Computed values

HSE06+D3(BJ) predicts that NbBSe [R-3m] (-0.75% uniaxial strain along [1-100]) has a mean atomic volume of 14.0 Å3/atom.
r2SCAN meta-GGA predicts that Cu4SnPbTe6 [Cm, No. 8] has a mean atomic volume of 29.2 Å3/atom.
PET-OMAD-S (machine-learned potential) gives Cu4ZrTe4 [I-42m, No. 121] a mean atomic volume of 24.1 Å3/atom.
DFT (PBEsol) gives SrMg2InGe [I4mm, No. 107] a mean atomic volume of 25.0 Å3/atom.
HSE06 hybrid DFT gives MgBeZn2O4 [I-42m, No. 121] a mean atomic volume of 10.4 Å3/atom.
PET-MAD-S 1.6 (machine-learned potential) predicts that Ca3Ag2Al [Cmmm] has a mean atomic volume of 25.2 Å3/atom.
HSE06 hybrid DFT predicts that L12 YAl3 [Pm-3m, No. 221] has a mean atomic volume of 19.1 Å3/atom.
r2SCAN meta-GGA predicts that In2GaAl3P6 [P31m, No. 157] has a mean atomic volume of 22.1 Å3/atom.